According to r2SCAN+rVV10, In5Sb3S3 (Pmm2) has a modulus of elasticity in shear of 12 GPa and a Young's modulus (Y) of 31 GPa.
According to r2SCAN's bands fitted to HSE06's (with spin-orbit coupling), Al2BiSe4 (No. 126) has a bandgap of the input band structure (HSE06 with SOC) of 2.13 eV.